Calculated properties

compound	symmetry	theory	remark	hole effective mass m_h* harmonically averaged over directions [m_e]
Y2Sc3N5	R3m	r2SCAN	doubtful	1.785
orthorhombic Hf2PbBaO6	No. 44	SG4	-	1.110
SrMg2P2O8	P-3	r2SCAN	doubtful	4.843
rhombohedral LaRbO2	No. 166	PBEsol	-	1.248